Calculated properties

* amorphous SiO2 layer on beta-Ga2O3(010), O atom (bonded to 3 Ga at 1.79 to 1.94 Å; 1.0 Å into the β-Ga2O3 from the interface) in a stack: r²SCAN ΔSCF on HSE06 geometries (remark: atoms' shifts narrowly missed their lab check; one small model of the interface) core-level O 1s binding-energy shift (relative to the mean line inside the β-Ga2O3) -0.63 eV
* Sn substituting for one Si atom at a depth of 1.9 Å in Si-terminated TaSi2(10-12): rev-vdW-DF2 height of Sn above the clean surface's top atoms -1.80 Å, displacement of Sn from the lattice site 0.10 Å, distance from Sn to the nearest Si 2.66 Å, distance from Sn to the nearest Ta 2.68 Å, Bader charge of Sn -0.19 e, largest displacement of a host atom 0.41 Å
* wurtzite GaN (P63mc), vacancy of Ga next to a vacancy of N, charge +1, spin 1/2, about C1 symmetry: PBEsol on HSE06 geometries net spin on all the Ga atoms 0.01 electrons, net spin on all the N atoms 0.99 electrons
* reaction TiCl4(CO)(g) + e⁻ → TiCl3(CO)⁻(g) + Cl(g): PBE0-D3(BJ)//ωB97X-D3(BJ) (remark: not checked against measurements) thermochemical threshold energy at 0 K 0.45 eV
* amorphous Al2O3 with 7.2 OH per nm², reaction [C5H7O2]* + MoO2Cl2 → Cl* + [C5H7O2]MoO2Cl* at a full inhibitor layer of acetylacetone (enol) (bound by Hacac + OH* → C5H7O2* + H2O; 3.6 per nm²), 1.11 nm² cell, gas at 10 Pa: transition-state theory on rev-vdW-DF2//r²SCAN+rVV10 (remark: not checked against measurements; from a constrained structure, not a true saddle; one patch of a glass that a learned potential made; the slab has a lower form; with estimated vibrations) log10 of the rate constant of the reaction from the adsorbed state in s⁻¹ (400 °C) 3.0
* Al(111) slab, initially bare, with O surface coverage of 29.0 atoms per square nanometre, reaction O(g) → O(surface), 0.83 nm² cell: RPBE//r²SCAN+rVV10 (remark: r2SCAN+rVV10 missed its lab check; a rebuilt layer, which a real surface needn't reach) mean reaction energy (from zero up to this coverage) -7.19 eV
* gaseous SrCl, name: strontium monochloride: binary-encounter-Bethe (BEB) theory on Hartree-Fock orbitals with an ωB97M-V threshold (remark: not checked against measurements) electron-impact ionization rate coefficient (Maxwellian electrons, kT = 2 eV) 3.8e-15 m³/s, electron-impact ionization rate coefficient (Maxwellian electrons, kT = 3 eV) 1.3e-14 m³/s, electron-impact ionization rate coefficient (Maxwellian electrons, kT = 5 eV) 4e-14 m³/s, electron-impact ionization rate coefficient (Maxwellian electrons, kT = 10 eV) 1.1e-13 m³/s
* Pu2C3-type lanthanum sesquicarbide, r2SCAN structure: r²SCAN + spin-orbit coupling + Boltzmann transport with a constant relaxation time (remark: the same calculation in r2SCAN missed its lab check on Hall coefficients for a constant mean free path) ordinary weak-field Hall coefficient at 295 K (negative if electron-like) -7.59 ×10⁻¹⁰ m³/C
* organosilicate glass (SiCOH) with one methyl group to each Si (modelled as Si22C22O33H66), reaction Si-CH3 + NH3 → Si-NH2 + CH4 of one molecule with one Si-CH3 bond, at one 1.84 Å bond picked for a low transition state, with the attacked Si bonded to 3 O and 1 C, and the leaving C to 3 H and 1 Si at angles of 111°, 111° and 112° to the bond: r²SCAN+rVV10 (remark: this method missed its lab check on reaction energies; the glass is a bond-switching model) reaction energy (from the free gas and the empty glass, with the by-product removed to the gas, negative if favourable) -0.77 eV
* Mo(NtBu)2(NMe2)2 adsorbed on Ru(0001), with a full layer of H in fcc hollows, coverage 0.63 per nm², intact: r²SCAN+rVV10 (remark: at best metastable, as a reacted form is lower in r2SCAN+rVV10) deformation energy of the surface 0.01 eV, deformation energy of the adsorbate 0.27 eV, interaction energy of the deformed adsorbate and surface -1.39 eV, nonlocal dispersion term of the adsorption energy -1.02 eV
* amorphous indium gallium zinc oxide with an atomic ratio of In:Ga:Zn = 1:1:2, O atom (bonded to 2 Ga and 1 Zn at 1.84 to 1.95 Å), defect-free, quenched sample 2: r²SCAN (remark: such values missed their lab check; a learned potential made the glass) quadrupole coupling C_Q of ¹⁷O 4.94 MHz, field-gradient asymmetry η 0.24
* gas-phase ion-pair dissociation e⁻ + NHF → NF⁺ + H⁻ + e⁻: PBE0-D3(BJ)//ωB97X-D3(BJ) (remark: not checked against measurements) thermochemical threshold energy at 0 K 14.88 eV
* BuNH2 adsorbed on bare β-Mo2N(001), coverage 0.69 per nm², intact: vdW-DF2 (remark: the same calculation in r2SCAN+rVV10 missed its lab check; the surface is metastable, as it has a lower form) adsorption energy (negative if bound) -1.39 eV
* tungsten carbide (P-6m2, #187), randomly distributed B_C substitutional defects, 2.9 per 100 lattice sites, or 6% of the C sites, atoms at rest, averaged over directions: PBEsol + Kubo-Greenwood (remark: not checked against measurements; over 15% unsure, as the sampled cells differ; the extrapolation to zero broadening is over 20% unsure) residual resistivity 10.6 μΩ cm, residual resistivity per defect concentration 3.6 μΩ cm per % of sites
* cubic diamond (carbon), point defect Al_{i}, charge -1, no free-carrier scattering, 1e20 defects/cm³: PBEsol (partly with r²SCAN force constants) + T-matrix and Boltzmann transport (remark: the same calculation in r2SCAN missed its lab check on dopants that give free carriers; from a small supercell, whose images affect the defect strongly) lattice thermal conductivity at 300 K (with only the defect's force-constant change, as if it had no mass) 593 W/(m K)
* intact Zn–O bond near the amorphous HfO2/amorphous InGaZn4O7 interface, 0.2 Å into the amorphous HfO2 from interface 1, total charge 0, reaction: among the atoms of Zn-O + H2O, a step that breaks O-Hf and O-H and forms Ga-O, Zn-O, Zn-O, O-Hf and O-H: r²SCAN (remark: one path at one site in one model; a more direct path may be much lower; the products have a lower arrangement; not checked against measurements) reverse barrier 0.22 eV